We ran DFT-r2SCAN on a neutral Ba interstitial in BaGd2O4 (space group Fd-3m) (28-atom cell) (remark: doubtful) and found that its net μ_spin per cell is 56.56 μ_B and its largest local spin magnetic moment μ_spin is 6.934 μ_B.
When TaRh intermetallic (space group P2/m) is calculated with DFT-PBEsol, the enthalpy of formation is -0.46 eV atom⁻¹.
When vanadium incorporated on the zinc sublattice in B1 zinc oxide (12.5% V) is calculated with PBEsol+U, the computed widest DOS gap near the Fermi level E_F is 1.632 eV and the computed HOMO-LUMO gap is 0.000 eV. Experiment gives undoped ZnO (hexagonal) a band gap of 3.2 eV (300 K, direct).
When Co substituting for Pt (next to 3 Hf, 1 In and 8 Pt) in HfPt4In (space group P21/m) (1 in 16) is calculated with HISS, the density of electronic states g(E) within roughly 0.4 eV on either side of the Fermi level is 0.211 states/eV per atom, the spin polarization near E_F is -2.31 %, the net μ_spin per cell is 2.013 μ_B and the largest local spin magnetic moment μ_spin is 2.037 μ_B.
When ZrTeHI (space group R3m) is calculated with rVV10, the elastic stiffness coefficient c33 is 45.47 GPa, the elastic stiffness coefficient c44 is 9.96 GPa and the Hill-averaged Poisson ratio is 0.259.
When the (010) facet of cadmium mercury zinc selenide CdHg3ZnSe5 (space group Imm2) (8.5 Å film) is calculated with DFT-r2SCAN, the ionization potential is 5.62 eV.
When a (001) slab of SrMg6La5 intermetallic (about 8 Å thick ({110} on the underlying cubic axes), with Lu for the outermost La) is calculated with DFT-PBEsol, the workfunction is 3.45 eV.
We ran DFT-r2SCAN on antimony incorporated on the silicon sublattice in AuAg2SiSe4 (space group I-42m) (1 in 4) and found that its density of electronic states g(E) within roughly 0.4 eV on either side of the Fermi level is 0.451 states/eV per atom.
We ran DFT (LDA) on the (100) facet of nickel zinc germanide Ni4Zn3Ge (space group I4/mmm) (7.7 Å film) (remark: doubtful: it includes the strain energy of another functional's geometry) and found that its surface energy γ is 2.21 J m-2.
We ran DFT-r2SCAN on the (11-20) facet of Ga2Al2P3As (space group P3m1) (9.7 Å film) and found that its ionization potential is 5.76 eV.
We ran r2SCAN+SOC on the (010) facet of Ti2AgAl3 intermetallic (space group Cmmm) (6.2 Å film) and found that its workfunction is 4.26 eV.
We ran DFT-r2SCAN on a neutral Ag-on-Pt antisite (next to 5 Ag and 7 Pt) in Pt7Ag5 (space group P2/m) (24-atom cell) and found that its density of electronic states g(E) within roughly 0.4 eV on either side of the Fermi level is 0.711 states/eV per atom.
When ordered Sn0.5Si2.5N4 (space group Pm) is calculated with MACE-MPA-0 (machine-learned potential), the enthalpy of formation is -0.85 eV atom⁻¹.
We ran DFT-r2SCAN on the (100) facet of AgAl intermetallic (space group C2/m) (4.1 Å film) and found that its average nearest-neighbor distance is 2.779 Å, its film thickness t from the outermost nuclear positions is 2.157 Å and its separation of the closest pair of atoms is 2.765 Å.
We ran DFT-r2SCAN on FeNi2 intermetallic (space group P-3m1) and found that its density of electronic states g(E) within roughly 0.4 eV on either side of the Fermi level is 0.845 states/eV per atom, its spin polarization near E_F is -67.18 % and its largest local spin magnetic moment μ_spin is 2.917 μ_B.
When a neutral zirconium antisite on the hafnium site in ordered Hf0.25Zr0.75Bi (space group Pmmn) (32-atom cell, from the pure elements) is calculated with DFT-r2SCAN, the formation enthalpy is -0.45 eV.
When the (100) facet of thallium hexafluoroantimonate (TlSbF6) (space group C2/m) (11.4 Å film) is calculated with DFT-PBEsol, the average nearest-neighbor distance is 2.009 Å, the film thickness t from the outermost nuclear positions is 11.48 Å and the separation of the closest pair of atoms is 1.883 Å.
We ran WC on Zn7Al intermetallic (space group C2/m) and found that its density of electronic states g(E) within roughly 0.4 eV on either side of the Fermi level is 0.327 states/eV per atom.
We ran PET-OMAD-S (machine-learned potential) on hafnium incorporated on the titanium sublattice (13-fold site) in Ti6FeIn2 intermetallic (space group P-62m) (1 in 18) and found that its ΔE_sub is 0.05 eV.
When the molybdenum platinum silicide MoPt2Si3 (space group Pmc2_1) is calculated with revTPSS (remark: doubtful: it includes the strain energy of another functional's geometry), the enthalpy of formation is -0.69 eV atom⁻¹.
We ran HSE12 on MgRuAs (space group P-62m) and found that its computed VBM–CBM gap is 0.00 eV.
When the (10-10) surface of ZrPtSi (space group P63mc) (7.3 Å film) is calculated with DFT-PBEsol, the workfunction is 4.96 eV.
When a neutral niobium antisite on the titanium site (site 2 of 2) in titanium niobium molybdenum carbide Ti4NbMo3C4 (space group R3m) (24-atom cell, from the pure elements) is calculated with DFT-r2SCAN, the formation enthalpy is 0.43 eV.
When gallium incorporated on the lead sublattice in cesium silver lead fluoride CsAgPbF6 (space group P312) (16.7% Ga) is calculated with DFT-HSE06, the net μ_spin per cell is 1 μ_B.
We ran rev-vdW-DF2 on a (110) slab of MgYPt2 intermetallic (about 7 Å thick, with Al for the outermost Mg) and found that its density of electronic states g(E) within roughly 0.2 eV on either side of the Fermi level is 0.343 states/eV per atom.
We ran rev-vdW-DF2 on the lanthanum rhodium silicide LaRhSi3 (space group I4mm) and found that its density of electronic states g(E) within roughly 0.4 eV on either side of the Fermi level is 0.336 states/eV per atom.
We ran HSE03 on Se substituting for Bi (site 2 of 2) in BaBiO3 (space group P-1) (1 in 6) (remark: doubtful: the cell isn't fully relaxed) and found that its density of electronic states g(E) within roughly 0.4 eV on either side of the Fermi level is 0.063 states/eV per atom.
We ran DFT-r2SCAN on the (10-10) surface of Sc3Rh4Cu (space group R-3m) (5.1 Å film) and found that its density of electronic states g(E) within roughly 0.2 eV on either side of the Fermi level is 0.468 states/eV per atom.
When the (100) facet of lead hafnium ruthenium oxide Pb2HfRuO6 (space group I4/m) (5.6 Å film) is calculated with DFT-HSE06 (remark: doubtful: the run may have ended in a false, metastable or unconverged electronic or spin state), the computed minimum direct energy gap is 1.997 eV and the largest local spin magnetic moment μ_spin is 0.026 μ_B.
We ran DFT-HSE06 on the (110) surface of Hf3Au5 (space group P4/mmm) (12.4 Å film) and found that its workfunction is 4.49 eV.
We ran HSE12s on the (101) surface of Mg5Ag4Cu (space group P4/mmm) (12.6 Å film) (remark: doubtful: it includes the strain energy of another functional's geometry) and found that its surface energy γ is 1.03 J m-2.
We ran DFT-r2SCAN on bismuth incorporated on the tin sublattice in tin titanium oxide SnTiO3 (space group Pm) (1 in 6) and found that its net μ_spin per cell is 1 μ_B and its largest local spin magnetic moment μ_spin is 0.219 μ_B.